With revPBE+D3(BJ), we obtain for S substituting for N in willemite-II Si$_3$N$_4$ (I-43d, no. 220) (substituted fraction x = 1/16) (remark: doubtful: it includes the strain energy of another functional's geometry) a substitution energy of 4.88 eV.

Calculations on I substituting for S (site 1 of 4) in Mo3S4SeTe (Cm) (1 in 20) with r2SCAN+D3(BJ) yield a substitution energy of 2.41 eV.

With DFT (PBEsol), we obtain for Mo substituting for Re in cubic ZnReTaMg (F-43m, no. 216) (substituted fraction x = 1/8) a substitution energy of 0.65 eV.

Calculations on Zn substituting for Al in AlAs (substituted fraction x = 1/16) with LAK (remark: doubtful: it includes the strain energy of another functional's geometry) yield a substitution energy of 1.35 eV.

Calculations on N substituting for C in C (Fmmm) (1 in 64) with r2SCAN+rVV10 (remark: doubtful: the cells may differ in a second way, such as a distortion that only some of them made, so their differences needn't come from the stated change) yield a substitution energy of 0.62 eV.

Calculations on Si substituting for As in tetragonal ordered NiZnSb$_{0.5}$As$_{0.5}$ (P4mm, no. 99) (substituted fraction x = 1/4) with PET-OMAD-S (machine-learned potential) yield a substitution energy of 0.01 eV.

With MACE-MPA-0 (machine-learned potential), we obtain for Cd substituting for Al (next to 2 As and 2 P) in orthorhombic Al$_3$PAs$_2$ (Imm2, no. 44) (substituted fraction x = 1/15) a substitution energy of 1.24 eV.

With revTPSS, we obtain for Sb substituting for Te (3-fold site) in trigonal SnGe$_2$SeTe$_2$ (P3m1, no. 156) (substituted fraction x = 1/8) (remark: doubtful: it includes the strain energy of another functional's geometry) a substitution energy of 0.63 eV.

With DFT (LDA), we obtain for As substituting for Se in Sn2S3Se (Ima2) (1 in 4) (remark: doubtful) a substitution energy of 1.60 eV.

Calculations on S substituting for N in rocksalt HfN (Fm-3m, no. 225) (substituted fraction x = 1/16) with DFT (PBE) (remark: doubtful: it includes the strain energy of another functional's geometry) yield a substitution energy of 2.94 eV.

With DFT (LDA), we obtain for C substituting for B in tetragonal Nb$_3$B$_2$ (P4/mbm, no. 127) (substituted fraction x = 1/12) a substitution energy of 0.89 eV.

Calculations on Ga substituting for Al (next to 8 Al, 1 Nb and 3 Ti) in monoclinic Al$_6$NbTi (C2/m, no. 12) (substituted fraction x = 1/18) with PW91 (remark: doubtful: it includes the strain energy of another functional's geometry) yield a substitution energy of 0.10 eV.